Computed values

crystal	space group	theory	result	measured
KZn4(BO3)3	P2/c	B3LYP	E_f -2.20 eV/atom	-
chalcopyrite CdSiAs2	I-42d	HSE06	lattice parameter a 5.917 Å; c 10.954 Å	a = 5.884, c = 10.882 Å (chalcopyrite, 298 K)
Zr5Ge3	P63/mcm	revTPSS	mean atomic volume 19.4 Å³/atom	-
fluorite-type SrCl2	-	optB86b-vdW	zone-centre transverse optical phonon frequency 144 cm^-1	zone-centre TO phonon = 147 cm⁻¹ (fluorite)